K3AuH2 [P21/m] / r2SCAN+rVV10 / nearest-neighbour K–H distance 2.81 Å / nearest-neighbour K–Au distance 3.17 Å